First-principles data

MS0 predicts that trigonal GaAl$_5$As$_4$Sb$_2$ (P3m1) (remark: doubtful: the gap is so narrow that the bands may be inverted) has a hole effective mass m$_h$* harmonically averaged over directions of 0.264 m₀.
r2SCAN predicts that Sn5STe4 (R3m) (remark: doubtful) has a hole effective mass m$_h$* harmonically averaged over directions of 0.099 m₀.
r2SCAN gives tetragonal Nb$_2$Ir$_2$GaBi (I$\bar{4}$2d) (on the lattice of Nb2Co2GaBi) (remark: doubtful) a hole effective mass m$_h$* harmonically averaged over directions of 0.420 m₀.
HSE06 predicts that tetragonal KNbO$_3$ (+5.4% shear strain between [110] and [001]) (remark: doubtful) has a hole effective mass m$_h$* harmonically averaged over directions of 1.424 m₀.
r2SCAN predicts that monoclinic Ga$_2$Al$_4$P$_5$As (Cm) has a hole effective mass m$_h$* harmonically averaged over directions of 0.333 m₀.
r2SCAN predicts that trigonal Li$_3$AgLu$_4$Se$_8$ (P$\bar{3}$m1) has a hole effective mass m$_h$* harmonically averaged over directions of 0.380 m₀ and a median optical transition energy of 5.637 eV.
r2SCAN predicts that Al3Ga2N5 (I-4m2) has a hole effective mass m$_h$* harmonically averaged over directions of 0.667 m₀, a Hill-averaged shear modulus G$_H$ of 122.8 GPa, a modulus of elasticity (Hill average) of 307.4 GPa, a C$_{11}$ of 411.4 GPa and a C$_{12}$ of 49.45 GPa.
r2SCAN+D3(BJ) gives monoclinic C$_{34}$H$_{16}$ (P2$_1$/c) (-1.5% biaxial strain in the (001) plane) a hole effective mass m$_h$* harmonically averaged over directions of 2.428 m₀.
vdW-DF-C09 predicts that hexagonal FeN$_3$O$_3$Br (P6$_3$mc) (remark: doubtful) has a hole effective mass m$_h$* harmonically averaged over directions of 5.115 m₀.
TPSS gives tetragonal ordered MgSn$_{0.5}$Si$_{0.5}$N$_2$ (I$\bar{4}$2m) (at 4.5 GPa) a hole effective mass m$_h$* harmonically averaged over directions of 1.350 m₀.
r2SCAN gives Ag2ZnSiSSe3 (Cm) (+2.4% biaxial strain in the (001) plane) (remark: doubtful) a hole effective mass m$_h$* harmonically averaged over directions of 0.530 m₀.
r2SCAN+D3(BJ)-ATM gives triclinic C$_3$H$_5$N$_9$ (P$\bar{1}$) (-3% biaxial strain in the (001) plane) a hole effective mass m$_h$* harmonically averaged over directions of 5.272 m₀, an energy relative to the unstrained structure of 2.894 meV atom⁻¹ and a mean biaxial stress (tension positive) of -1.702 GPa.
optB88-vdW gives tetragonal Ga$_2$Te$_5$ (I4/m) (+3.38% shear strain between [001] and [100]) (remark: doubtful) a hole effective mass m$_h$* harmonically averaged over directions of 0.467 m₀.
PBEsol gives orthorhombic InAl$_2$N$_3$ (Amm2) a hole effective mass m$_h$* harmonically averaged over directions of 0.805 m₀.
LDA gives NaLi2Y3S6 (C2/m) a hole effective mass m$_h$* harmonically averaged over directions of 0.881 m₀.
SCAN+rVV10 gives AlN (Fm-3m) (-3% uniaxial strain along [110]) a hole effective mass m$_h$* harmonically averaged over directions of 0.575 m₀, an energy relative to the unstrained structure of 15.20 meV atom⁻¹ and an applied uniaxial stress (σ > 0 for tension) of -20.17 GPa.
PBEsol gives monoclinic YAgSSe (P2$_1$) (at 8 GPa) a hole effective mass m$_h$* harmonically averaged over directions of 0.394 m₀.
r2SCAN predicts that orthorhombic ordered Mg$_{0.4}$Zn$_{0.6}$S$_{0.4}$Se$_{0.6}$ (Imm2) (+2% biaxial strain in the (010) plane, other dimensions held) has a hole effective mass m$_h$* harmonically averaged over directions of 0.503 m₀, an energy relative to the unstrained structure of 8.024 meV atom⁻¹ and a mean biaxial stress (tension positive) of 2.713 GPa.
r2SCAN+D3(BJ) predicts that trigonal ordered Mo$_{0.5}$W$_{0.5}$S$_{1.75}$Te$_{0.25}$ (P3m1) (+1.6% uniaxial strain along [11-20], other dimensions held) (remark: doubtful: the gap is so narrow that the bands may be inverted) has a hole effective mass m$_h$* harmonically averaged over directions of 1.071 m₀.
vdW-DF-cx gives monoclinic Lu$_2$AlNbO$_7$ (Cm) (remark: doubtful) a hole effective mass m$_h$* harmonically averaged over directions of 3.304 m₀.
SG4 gives orthorhombic BeZn$_3$Se$_2$Te$_2$ (Pmm2) a hole effective mass m$_h$* harmonically averaged over directions of 0.237 m₀, a Hill-averaged shear modulus G$_H$ of 28.36 GPa, a modulus of elasticity (Hill average) of 73.51 GPa, a median optical transition energy of 4.878 eV and a ν$_{VRH}$ of 0.296.
r2SCAN gives cubic Cu$_6$SnMoS$_8$ (F$\bar{4}$3m) (+5.4% shear strain between [110] and [001]) a hole effective mass m$_h$* harmonically averaged over directions of 0.625 m₀, an energy relative to the unstrained structure of 5.904 meV atom⁻¹ and a shear stress τ of 1.762 GPa.
r2SCAN predicts that CaTiF6 (Fm-3m) (-1% biaxial strain in the (001) plane) (remark: doubtful) has a hole effective mass m$_h$* harmonically averaged over directions of 4.588 m₀.
r2SCAN predicts that MgCdHg2S4 (R3m) has a hole effective mass m$_h$* harmonically averaged over directions of 0.255 m₀, a Hill-averaged shear modulus G$_H$ of 16.57 GPa, a modulus of elasticity (Hill average) of 45.42 GPa, a C$_{11}$ of 86.42 GPa and a C$_{12}$ of 47.65 GPa.
TASK gives SnCd4Te5 (R3m) a hole effective mass m$_h$* harmonically averaged over directions of 0.811 m₀.
LDA gives trigonal RhSeBr (P3m1) (remark: doubtful) a hole effective mass m$_h$* harmonically averaged over directions of 0.836 m₀.
PBEsol predicts that trigonal ScTlSe$_2$O$_8$ (P$\bar{3}$m1) (remark: doubtful) has a hole effective mass m$_h$* harmonically averaged over directions of 3.568 m₀.
r2SCAN predicts that tetragonal ordered NaMgAs$_{0.5}$P$_{0.5}$ (P$\bar{4}$m2) (on the lattice of Na2Cd2AsP) has a hole effective mass m$_h$* harmonically averaged over directions of 0.360 m₀.
r2SCAN gives MgPb2Zn3Te6 (P3m1) a hole effective mass m$_h$* harmonically averaged over directions of 0.479 m₀.
r2SCAN gives Ba5BiPO2 (Cm) (remark: doubtful) a hole effective mass m$_h$* harmonically averaged over directions of 1.138 m₀.
PBEsol predicts that monoclinic LiFeBr$_2$I$_2$ (C2) (+1.5% biaxial strain in the (001) plane) (remark: doubtful) has a hole effective mass m$_h$* harmonically averaged over directions of 1.483 m₀.
PBEsol predicts that orthorhombic Na$_3$PSe$_4$ (Pmn2$_1$) has a hole effective mass m$_h$* harmonically averaged over directions of 1.792 m₀.